1. Dy4B7N7Cl12 (P3, no. 143): r2SCAN+rVV10 average volume per atom 19.8 Å^3/atom
2. GaTeI (P3m1, no. 156): r2SCAN+D4 minimum splitting between the top two valence bands near the VBM 0.00 eV, lowest hole effective mass in any crystal direction 1.30 m₀, effective hole mass mh* along the direction of largest mass 3.01 m₀, splitting between the top two valence bands at the VBM 0.00 eV, average in-plane me* 0.13 m₀
3. Rh5TiScP2 (P4/mmm, no. 123): r2SCAN, for the best-conducting or the mean polarisation Epl of the lowest plasmon mode (best-conducting or average polarization) 18.58 eV
4. SrAg2Tl (Cmcm): DFT (r2SCAN) density 8.26 g/cc, cohesive energy (E_coh) 2.62 eV/atom, electronic density of states at the Fermi level N(EF) 0.489 per eV per atom